DFT results

With r2SCAN, we obtain for a Ta4SiC3(10-13) slab (space group P6_3/mmc) a surface energy σ of 2.4 J/m2.
With r2SCAN, we obtain for Mn3GaGe4 (space group P-4n2) a heat of formation of 0.0 eV per atom.
With r2SCAN, we obtain for Tm2BiAuV4O16 (space group P-4m2) a V/N of 13 Å3/atom.
With r2SCAN, we obtain for Chevrel-phase CeMo6Se8 a heat of formation of -0.9 eV per atom.
With HSE06, we obtain for Mg5Zn2O7 (space group Cmc2_1) a magnetization M of 0.0 Bohr magnetons per atom.
With r2SCAN, we obtain for a Cu2Sb-type MnAlGe(001) slab (space group P4/nmm) a surface energy σ of 1.3 J/m2.
With r2SCAN, we obtain for PbGe24Si11O72 (space group P1) a volumetric mass density of 3.46 g/cm3, a decomposition energy ΔE_d (compound minus competing phases) of 88 meV atom⁻¹ and a cohesive energy of 5.33 eV per atom.
With r2SCAN, we obtain for W2NiPt3 (space group Pm) a magnetization M of 0.0 Bohr magnetons per atom.